Calculated properties

Compound, Symmetry, Method, Remark, Result
ZrPtGa, P-62m, r²SCAN, not checked against measurements; the lattice has imaginary phonons at 295 K in one or more functionals, open Fermi surface sheets as a percentage of total Fermi surface area 100 %
Sc3OsC4, Immm, r²SCAN, not checked against measurements; the lattice has imaginary phonons at 295 K in one or more functionals, open Fermi surface sheets as a percentage of total Fermi surface area 95 %; contribution of closed hole sheets to the total Fermi surface area 5 %